According to r2SCAN meta-GGA, monoclinic Ca₂MgRuO₆ (C2/m, no. 12) has a nearest-neighbour bond length d(Ru–O) of 1.90 angstrom, a nearest-neighbour bond length d(Mg–O) of 2.03 angstrom and a nearest-neighbour bond length d(Ca–O) of 2.32 angstrom.